## RhPdAs in P4/nmm, no. 129
LDA results
mean atomic volume: 14.9 Å³/atom

## BeZnCd2SeTe3 in Amm2, no. 38
GGA-PBEsol results
harmonic mean of the directional hole effective masses: 0.192 mₑ
modulus of rigidity (Hill average): 20.83 GPa
Young's modulus E in the Hill approximation: 54.90 GPa
highest zone-center phonon frequency of the computed cell: 448.7 cm-1
BeZn3SeTe3–BeCd3SeTe3 mixing energy (Amm2 endmembers as reference): 8.050 meV atom⁻¹
Poisson's ratio ν_H in the Hill approximation: 0.318

## NaLi2MoF6 in R-3, no. 148
LC-ωPBE results
mean atomic volume: 12.3 Å³/atom

## Ti2Bi5O12 in C2/m
HSE06 results
heat of formation: -1.69 eV per atom

## K2VBr3F in Immm, no. 71, constrained to the K2VCl3F lattice
r2SCAN+D3(BJ)-ATM results
largest single-site spin moment (m_max): 2.338 Bohr magnetons

## Pb2TeBr2 in R-3m, no. 166
optB88-vdW results
stiffness matrix element C13: 16.62 GPa
stiffness matrix element C33: 26.07 GPa
stiffness matrix element C44: 13.62 GPa
Poisson's ratio ν_H in the Hill approximation: 0.286

## Mg2GeO4 in Cmc21, no. 36
HSE06+BSE results
refractive index at λ = 589 nm from the Bethe–Salpeter equation: 1.939
observed: Mg2GeO4 (spinel, Fd-3m): refractive index 1.768 (at 589 nm)

## Cs2MoOBr5 in I4mm, no. 107, ε_biax = +3% in the (001) plane, all other strains zero
GGA-PBEsol results
magnetization M: 0.11 μB/atom